DFT results

hexagonal TbMgPd intermetallic (space group P-62m), (11-20)-oriented surface
functional: r²SCAN
surface energy σ: 1.07 J/m2

B2 PdLu (221)
functional: r2SCAN+rVV10
surface energy σ: 1.58 J/m2

tetragonal In2Cd6TlLi3Te4Se8 (001) (space group P-4)
functional: r2SCAN+rVV10
surface energy σ: 0.38 J/m2

monoclinic silver gold scandium oxide AgAu2Sc3O6 (100) (space group C2/m)
functional: r²SCAN
surface energy σ: 0.83 J/m2